Calculated properties

NH₂OH + GeH₂(SiH₃)₂ → GeH(ONH₂)(SiH₃)₂ + H₂ (in water), un-ionized molecules at 1 M in pure water, without explicit solvation / ωB97M-V/C-PCM//B3LYP-D4 (remark: checked against only a few measurements) / Gibbs energy of reaction at 25 °C 13.3 kJ/mol
H₂O + Al(OH)₂(NH₂)(H₂O) → NH₃ + Al(OH)₃(H₂O) (in water), un-ionized molecules at 1 M in pure water, without explicit solvation / ωB97M-V/SMD//B3LYP-D4 (remark: checked against only a few measurements) / Gibbs energy of reaction at 25 °C 25.0 kJ/mol / electronic energy of reaction 41.6 kJ/mol
S(O)₂(OH)(OOH) + GeH₄ → H₂SO₄ + GeH₃(OH) (in water), un-ionized molecules at 1 M in pure water, without explicit solvation / ωB97M-V/C-PCM//B3LYP-D4 (remark: checked against only a few measurements) / Gibbs energy of reaction at 25 °C -369.5 kJ/mol
H₂O₂ + ZrF₃(NH₂) → NH₃ + ZrF₃(OOH) (in water), un-ionized molecules at 1 M in pure water, without explicit solvation / ωB97M-V/C-PCM//B3LYP-D4 (remark: checked against only a few measurements) / Gibbs energy of reaction at 25 °C -73.3 kJ/mol
aqueous reaction H2O2 + H16Ge10O2 (SMILES [OH][Ge]1([OH])[GeH]2[GeH2][GeH]3[GeH2][GeH]([GeH2]2)[GeH2][GeH]1[GeH2]3) → H2O + H16Ge10O3 (SMILES [OH][Ge]1([OH])[O][GeH]2[GeH2][GeH]3[GeH2][GeH]([GeH2]2)[GeH2][GeH]1[GeH2]3), un-ionized molecules at 1 M in pure water, without explicit solvation / PBE0-D3(BJ)/SMD//B3LYP-D4 (remark: checked against only a few measurements) / Gibbs energy of reaction at 25 °C -345.5 kJ/mol
H₂O + TiF₃(NH₂) → NH₃ + TiF₃(OH) (in water), un-ionized molecules at 1 M in pure water, without explicit solvation / LC-ωPBE-D3(BJ)/SMD//B3LYP-D4 (remark: checked against only a few measurements) / Gibbs energy of reaction at 25 °C -54.0 kJ/mol
Si(CH₃)₂(OSiH₃)(CH₂CH₂CF₃)(aq) + H₃PO₄(aq) → Si(CH₃)₂(CH₂CH₂CF₃)(OP(O)(OH)₂)(aq) + SiH₃(OH)(aq), un-ionized molecules at 1 M in pure water, without explicit solvation / PBE0-D3(BJ)/SMD//B3LYP-D4 (remark: checked against only a few measurements) / Gibbs energy of reaction at 25 °C 3.7 kJ/mol
reaction in water from reactants H₃PO₄ and Si(OH)(GeH₃)₃ to products H₂O and Si(GeH₃)₃(OP(O)(OH)₂), un-ionized molecules at 1 M in pure water, without explicit solvation / PBE0-D3(BJ)/SMD//B3LYP-D4 (remark: checked against only a few measurements) / Gibbs energy of reaction at 25 °C 0.9 kJ/mol
reaction between H₂O and Ga(OH)₂(OGaCl₂(H₂O))(H₂O) in water yielding GaCl₂(OH)(H₂O) and Ga(OH)₃(H₂O), un-ionized molecules at 1 M in pure water, without explicit solvation / ωB97M-V/C-PCM//B3LYP-D4 (remark: checked against only a few measurements) / Gibbs energy of reaction at 25 °C 46.1 kJ/mol
HCl + Ti(OH)₃(NHTiF₃) → TiF₃Cl + Ti(OH)₃(NH₂) (in water), un-ionized molecules at 1 M in pure water, without explicit solvation / ωB97M-V/SMD//B3LYP-D4 (remark: checked against only a few measurements) / Gibbs energy of reaction at 25 °C -82.1 kJ/mol / electronic energy of reaction -93.2 kJ/mol
H₂O₂ + SiF(OH)₃ → H₂O + SiF(OH)₂(OOH) (in water), un-ionized molecules at 1 M in pure water, without explicit solvation / r2SCAN-D4/SMD//B3LYP-D4 (remark: checked against only a few measurements) / Gibbs energy of reaction at 25 °C 27.7 kJ/mol
aqueous reaction H3PO4 + [SiF3(OAl(OH)3)]⁻ → SiF3(OP(O)(OH)2) + [Al(OH)4]⁻, un-ionized molecules at 1 M in pure water, without explicit solvation / DLPNO-CCSD(T)/CBS//B3LYP-D4 plus ωB97M-V/SMD solvation (remark: checked against only a few measurements) / Gibbs energy of reaction at 25 °C 65.2 kJ/mol